Simulation summary

crystal	symmetry	case	method	remark	result
RuAl	No. 221	O at a vacancy trap on the Ru sublattice, O next to 2 Al and 3 Ru, including the vacancy's formation, O taken from H2O with release of H2, removed Ru referred to the pure element	RPBE on rescaled r²SCAN geometries	not checked against measurements	heat of solution without zero-point correction 2.73 eV; zero-point-corrected dissolution energy (zero-point term from r²SCAN) 2.52 eV
the gas-phase ion-pair formation e⁻ + SiH3(iPr-amd) → SiH3⁻ + iPr-amd⁺ (rearranged) + e⁻	-	iPr-amd: N,N'-diisopropylacetamidinato	r²SCAN-D4//ωB97X-D3(BJ)	not checked against measurements	E_th (thermochemical, 0 K) 7.95 eV
amorphous InGaZnO4	-	Ga atom (bonded to 4 O; 3.02 Å from the defect) at an O vacancy holding one H (charge -1; as H on metal; the missing O was bonded to 3 In and 1 Zn; nearest metals In at 2.1 Å, Zn at 2.3 Å, In at 2.5 Å, In at 2.8 Å and Ga at 3.0 Å)	LAK on r²SCAN geometries	such values missed their lab check; a learned potential made the glass; it may ionize in a larger cell; metals trap two of the electrons, and in HSE06 such forms are almost never as stable as charge +1; includes a lasting rearrangement of the glass	C_Q(⁷¹Ga) -17.5 MHz
a-Si₃N₄ with 4.3 NH₂/nm² and 4.3 NH/nm²	-	reaction N-H* + MoCl5 → N-MoCl4* + HCl at a full inhibitor layer of 2,2,6,6-tetramethyl-3,5-heptanedione (enol) (bound by Hthd + NH2* → C11H19O2* + NH3; 1.7 per nm²), less one molecule per cell,, 1.16 nm² cell	r²SCAN+rVV10	not checked against measurements; an unconfirmed saddle; its edge-sharing tetrahedra may be unusually reactive; one patch of a glass that a learned potential made; the adsorbed precursor is ionized, so this holds only at about one per cell; the reference layer relaxed to a lower form; the slab has a lower form	ΔE‡ (from the adsorbed state) 0.11 eV
AlN	-	As-on-Al substitution, charge +2, atom: N with 1 As at 1.82 Å and 3 Al at 1.97 to 1.99 Å, 1.8 Å from the defect	r²SCAN ΔSCF	such values missed their lab check	N 1s core-level binding energy shift from the defect-free crystal 2.45 eV; initial-state term of ΔE_B(N 1s) (defective minus perfect crystal) 2.69 eV; ΔE_B(N 1s) due to final-state effects (vs. the pristine host) -0.24 eV
bare amorphous HfO₂ surface	-	reaction Hf* + H(Me2amd)(g) → Hf(Me2amd)* + H* (on O) (Me2amd = N,N'-dimethylacetamidinate) at a top Hf atom (originally bonded to 5 O), 1.19 nm² cell	r²SCAN+rVV10	not checked against measurements; one patch of a glass that a learned potential made	reaction energy of the ligand's uptake -2.68 eV
bare ruthenium(0001)	-	reaction HfCl4 → HfCl3* + Cl* at a full inhibitor layer of butylphosphonic acid (bound by BuPO3H2 → PC4H10O3* + ½ H2; 5.7 per nm²), less one molecule per cell,, 1.57 nm² cell	r²SCAN+rVV10	the inhibitors move aside, over an unknown barrier; the reference layer relaxed to a lower form	Bader charge of the reacting Ru atom at the transition state 0.07 e; Bader charge of the reacting Hf atom at the transition state 2.57 e; Bader charge of the reacting Cl atom at the transition state -0.57 e
boron at the Σ5 (310)[001] symmetric tilt grain boundary in fcc rhodium	-	one solute atom per 0.91 nm²	DFT-r2SCAN	not checked against measurements	free surface segregation energy of an interstitial solute relative to bulk Rh, solute left in place on cleaving (< 0 when bound) -1.06 eV